Computed values

Within rVV10, C4H15B11Br6Sn (P-1, triclinic) is found to have a lowest zone-center optical phonon frequency (negative if imaginary) of 19.10 cm-1. Within r2SCAN meta-GGA, ordered Mg0.5Hg0.5Te (C2/c, monoclinic) is found to have a lowest zone-center optical phonon frequency (negative if imaginary) of 21.05 cm-1. Within PET-MAD-S 1.6 (machine-learned potential), Ca2SrAl2As4 (calcium strontium aluminum arsenide) (C2/m, monoclinic) is found to have a lowest zone-center optical phonon frequency (negative if imaginary) of 74.80 cm-1. intermetallic YZnGa (P-6m2, hexagonal) was studied in PET-OMAD-S (machine-learned potential), where its lowest zone-center optical phonon frequency (negative if imaginary) equals 91.18 cm-1. KLiAuAs (potassium lithium gold arsenide) (R3m, rhombohedral) was studied in MACE-MPA-0 (machine-learned potential), where its lowest zone-center optical phonon frequency (negative if imaginary) equals 46.89 cm-1. C10H12O8 (P-1, triclinic) (at a pressure of 3 GPa) was studied in r2SCAN+D3(BJ), where its lowest zone-center optical phonon frequency (negative if imaginary) equals 72.14 cm-1. Within SevenNet-l3i5+D3(BJ) (machine-learned potential), C16H15 (P-1) is found to have a lowest zone-center optical phonon frequency (negative if imaginary) of 12.28 cm-1. Within PET-OMat-S (machine-learned potential), Fe2Co3Pt (P-3m1) is found to have a lowest zone-center optical phonon frequency (negative if imaginary) of 122.7 cm-1. Within MACE-MPA-0 (machine-learned potential), HfZrTaO6 (I4mm) is found to have a lowest zone-center optical phonon frequency (negative if imaginary) of 59.63 cm-1. Within PET-OMAD-S (machine-learned potential), HgCdS2 (R3m) is found to have a lowest zone-center optical phonon frequency (negative if imaginary) of 29.83 cm-1. Within HSE06 hybrid DFT, A15 V3Pb is found to have a lowest zone-center optical phonon frequency (negative if imaginary) of 63.97 cm-1. Within PET-OMAD-S (machine-learned potential), ordered Ba0.5Sr0.5PtGe3 (Amm2, orthorhombic) is found to have a lowest zone-center optical phonon frequency (negative if imaginary) of 73.82 cm-1. Within EAM (force field), intermetallic Pt3CuNi4 (Pmm2, orthorhombic) is found to have a lowest zone-center optical phonon frequency (negative if imaginary) of 39.40 cm-1. Within MACE-MPA-0 (machine-learned potential), intermetallic ScHgIn2 (P4/mmm, tetragonal) is found to have a lowest zone-center optical phonon frequency (negative if imaginary) of 53.88 cm-1. Ti3CoPt2Si3 (titanium cobalt platinum silicide) (P3m1, trigonal) was studied in MACE-MPA-0 (machine-learned potential), where its lowest zone-center optical phonon frequency (negative if imaginary) equals 41.75 cm-1. Within SevenNet-l3i5 (machine-learned potential), Sb6TeO12 (R-3) is found to have a lowest zone-center optical phonon frequency (negative if imaginary) of 50.97 cm-1. In4Hf2PbO12 (P1) was studied in PET-MAD-S 1.6 (machine-learned potential), where its lowest zone-center optical phonon frequency (negative if imaginary) equals 86.81 cm-1. Within r2SCAN meta-GGA, intermetallic Co2NiCuAl4 (Pmm2, orthorhombic) is found to have a lowest zone-center optical phonon frequency (negative if imaginary) of 72.15 cm-1. Within DFT (PBEsol), Li7Cu (Cmmm) is found to have a lowest zone-center optical phonon frequency (negative if imaginary) of 58.59 cm-1. Within SevenNet-0 (machine-learned potential), intermetallic Mo12Al3Ir (Fm-3, cubic) is found to have a lowest zone-center optical phonon frequency (negative if imaginary) of 113.9 cm-1. ScPS2Se2 (P1, triclinic) was studied in HSE06 hybrid DFT, where its lowest zone-center optical phonon frequency (negative if imaginary) equals 59.66 cm-1. Within SevenNet-l3i5+D3(BJ) (machine-learned potential), BaBiLiSSe2 (Cmcm, orthorhombic) is found to have a lowest zone-center optical phonon frequency (negative if imaginary) of 35.01 cm-1. Within PET-OMat-S (machine-learned potential), intermetallic MnNi2Al4 (R-3m, rhombohedral) is found to have a lowest zone-center optical phonon frequency (negative if imaginary) of 134.6 cm-1. Within DFT (PBEsol), Pt6HfGe4 (platinum hafnium germanide) (P-6m2, hexagonal) is found to have a lowest zone-center optical phonon frequency (negative if imaginary) of 41.75 cm-1. Within HSE06+D3(BJ), BNH2 (P43212, tetragonal) is found to have a lowest zone-center optical phonon frequency (negative if imaginary) of 42.84 cm-1. Within HISS, HfTiSi (hafnium titanium silicide) (P4/nmm, tetragonal) is found to have a lowest zone-center optical phonon frequency (negative if imaginary) of 65.89 cm-1. boron subphosphide (R-3m, rhombohedral) was studied in DFT (PBEsol), where its lowest zone-center optical phonon frequency (negative if imaginary) equals 324.2 cm-1, its mean high-frequency relative permittivity equals 7.626, its n_∞ (orientational average) equals 2.762 and its optical birefringence (extraordinary minus ordinary) equals 0.001. Experimentally, it has a refractive index of 2.8 (at 589 nm, in the basal plane, 300 K). intermetallic CaNi2Pd2Pb6 (Amm2, orthorhombic) was studied in PET-OMat-S (machine-learned potential), where its lowest zone-center optical phonon frequency (negative if imaginary) equals 36.46 cm-1. Within r2SCAN meta-GGA, intermetallic HfAu2 (I4/mmm, tetragonal) is found to have a lowest zone-center optical phonon frequency (negative if imaginary) of 93.28 cm-1. intermetallic ZnZr4In5 (P4/mmm, tetragonal) was studied in DFT (PBEsol), where its lowest zone-center optical phonon frequency (negative if imaginary) equals 34.72 cm-1. Within rVV10, C7H8O2Te (P-1, triclinic) (at a pressure of 2 GPa) is found to have a lowest zone-center optical phonon frequency (negative if imaginary) of 38.91 cm-1. Within PET-MAD-S 1.6+D3(BJ) (machine-learned potential), C6H2F4O2 (P21/c, monoclinic) (+3% biaxial strain parallel to (010)) is found to have a lowest zone-center optical phonon frequency (negative if imaginary) of 40.65 cm-1.